With ωB97M-V/SMD//B3LYP-D4, we obtain for H₃PO₄-mediated Si–N bond breaking with H₃O⁺ participation in the Si(NH₂)₂F-N(SiH₃)₂ cluster model of SiN_x in aqueous media (3 further explicit waters, etchant at 1 mol/L, its parts already together, associative path) (remark: this method missed its lab check) an IM4 adduct electronic energy relative to the sum of the isolated reactant energies of -170.5 kJ mol⁻¹, an electronic energy of the fifth transition state relative to the separated reactants (2 H transfers) of -150.1 kJ/mol, an electronic energy ΔE of intermediate 5 (adduct) with respect to the free reactants of -197.8 kJ mol⁻¹, a SCF energy of TS6 relative to the separated reactants, Si-N bond rupture of -168.7 kJ mol⁻¹ and an electronic energy ΔE of the product complex referenced to the free reactants of -189.2 kJ mol⁻¹.